Computed values

compound  symmetry  case  functional  remark  result
HfRhNiSn  F4̄3m  Ni_Sn⁰ defect, 32-atom supercell, referenced to the pure elements  MACE-MPA-0 (machine-learned potential)  -  defect formation enthalpy ΔH_f 0.70 eV
Ir₂AuZn₄  Cmmm  Cd_Zn defect (11-fold site), 1 of 16 replaced  PBEsol  -  energy of substitution 0.62 eV
NbMoNi2Al4  P-4m2  neutral Mo vacancy, 32-atom cell, from the pure elements  vdW-DF2  doubtful: it includes the strain energy of another functional's geometry  defect formation enthalpy ΔH_f -0.06 eV
Pt₂Si₃  P6₃/mmc  -  OFR2  -  density of states within about 0.4 eV of the Fermi energy 0.281 states/eV per atom
Au₆Cu  P4/mmm  V_Au⁰ defect (10-fold site), periodic cell with 28 atoms  r2SCAN  -  mean outward relaxation of the nearest neighbours around the defect -0.144 Å; maximum atomic displacement in the host lattice 0.629 Å
HfZrAuAg  P4mm  V_Hf⁰ defect, 32-atom supercell, referenced to the pure elements  r2SCAN+SOC  doubtful: it includes the strain energy of another functional's geometry  defect formation enthalpy ΔH_f 3.30 eV
Ca₂Pd₆Sb₃(101̄0) slab  P6̄2m  slab thickness = 13.2 Å  r2SCAN  -  mean nearest-neighbor separation 2.644 Å; vertical distance between the film's topmost and bottommost nuclei 12.15 Å; minimum atomic pair distance r_min 2.511 Å
WMoRuIr  Pmmm  In_Ru defect, 1 of 8 replaced  HSE06  -  density of states within about 0.4 eV of the Fermi energy 0.449 states/eV per atom
Ag₇Al  C2/m  -  r2SCAN  -  cell length a 5.791 Å; unit cell dimension b 5.791 Å; unit-cell parameter c 8.595 Å
LaNiO₆I(112̄0) slab  P312  slab thickness = 10.4 Å  LDA  -  electron affinity (EA) 5.59 eV
Hf₂CrB₆  P3̄1m  Zr_Hf defect, 1 of 6 replaced  r2SCAN  -  density of states within about 0.4 eV of the Fermi energy 0.205 states/eV per atom; spin polarization near E_F 57.38 %; net magnetic moment of the simulation cell (spin only) 6.696 μB; maximum spin magnetic moment on a single atom 2.413 μB
InAl2P2As  Cm  (010) surface, 8.0 Å film  HSEsol  -  theoretical minimum direct band gap 2.331 eV
AgSnInSe₃  Cmcm  -  PBEsol  without LO-TO splitting  highest phonon wavenumber at q = 0 (without LO–TO splitting) 208 cm⁻¹
LiO2Cl  -  sheet  HSEsol  -  electron affinity (EA) 0.78 eV
In2Ga6P7As  Cm  neutral In vacancy (next to 4 P), 32-atom cell, from the pure elements  LDA  doubtful: it includes the strain energy of another functional's geometry  defect formation enthalpy ΔH_f 3.75 eV
SrNi₂Sb₂  P4/nmm  V_Ni⁰ defect (4-fold site), periodic cell with 30 atoms  HSE06  -  density of states within about 0.4 eV of the Fermi energy 0.446 states/eV per atom